Calculated properties

1. (101) surface of α-cristobalite SiO2 with a single-silanol density of 4.9 nm⁻², Sb atom (in BrHOSb; bonded to O and Br, and to O of the surface) of the adsorbed product of the step O-SbBr2* + H2O → O-SbBr(OH)* + HBr (earlier: SbBr3 binds at O-H and loses Br as HBr), surface coverage 0.61 nm⁻²: HSE06 ΔSCF on r2SCAN+rVV10 geometries (remark: its lab check passed, but had no case like this; its calibration, in a metal, may not carry over; the product may have lower forms; less sure, as electrons probably drifted into a level that the hole pulls down) binding energy E_b of the antimony 3d5/2 level with respect to the vacuum level of the surface without adsorbates (calibrated to one measured line) 537.19 eV
2. hydroxylated α-Al2O3(0001) termination with 15.3 μ-OH/nm², Sb atom (in C4H10O2Sb; bonded to 2 O, and to O of the surface) of the adsorbed product of the step O-H* + Sb(OEt)3 → O-Sb(OEt)2* + EtOH, surface coverage 0.73 nm⁻²: HSE06 ΔSCF on r2SCAN+rVV10 geometries (remark: its lab check passed, but had no case like this; its calibration, in a metal, may not carry over; the product may have lower forms; less sure, as electrons probably drifted into a level that the hole pulls down) binding energy E_b of the antimony 3d5/2 level with respect to the vacuum level of the surface without adsorbates (calibrated to one measured line) 534.41 eV